Within PBEsol, the band of the O-H stretch of hydrogen-bonded OH bonded to Si (one mode per cell) at the reacting site after the step O-H* + InMe3 → O-InMe2* + CH4 on α-cristobalite SiO2(101) surface with 4.9 single silanol groups per nm² (in-plane cell area of 1.6 nm²) (remark: not checked against measurements; the product may have lower forms) is found to have an integrated IR absorption intensity per cell, polarised along the surface normal of 8.1 km/mol.
Within r2SCAN+rVV10, the band of the wag of NH2 bonded to Si (mixed with the Si-N stretch of NH2 bonded to Si; 3 modes per cell) at the reacting site before the step N-H* + SiMe3(NMe2) → N-SiMe3* + HNMe2 on Si(100)-(2×1), with one NH2 and one H on each dimer, and every NH2 on the same side of the row (1.2 nm² cell) (remark: not checked against measurements; this method's intensities are noisy on Si and Ge, and weak ones by twofold or more; less sure, as it couples to atoms that were held) is found to have an integrated IR absorption intensity per cell, polarised along the surface normal of 170 km/mol.
Within r2SCAN+rVV10, the band of the N-C stretch of CH3 bonded to N (mixed with the C-C stretch of CH3 bonded to C; skeletal bend at Si bonded to four N; the lower in wavenumber of 2 such; one mode per cell) at the reacting site after the step Hf(NEtMe)4 → Hf(NEtMe)3* + NEtMe* on pristine β-Si3N4(0001) (in-plane cell area of 1.5 nm²) (remark: not checked against measurements; the product may have lower forms) is found to have an integrated IR absorption intensity per cell, polarised along the surface normal of 0.7 km/mol.